Simulation summary

Task: estimate the HSE06 result for AlBO<sub>3</sub> (C2/m) (temperature: 300, grain: 20).
Answer: HSE06 BTE lattice thermal conductivity κ<sub>L</sub> in the best-conducting direction at 300 K 60.48 W/mK, κ<sub>L</sub>,avg (300 K, isotopically pure, BTE, HSE06) 47.83 W/mK, 4ph share of the total scattering rate of heat-carrying phonons at 300 K (HSE06 phonon BTE) 4.2 %, HSE06 BTE mean free path Λ<sub>50</sub> at 50% thermal conductivity accumulation at 300 K 81.2 nm, κ<sub>ph</sub>(300 K) along a from HSE06 Boltzmann transport calculations 24.94 W/mK and κ<sub>ph</sub>,b (300 K, HSE06 BTE) 60.48 W/mK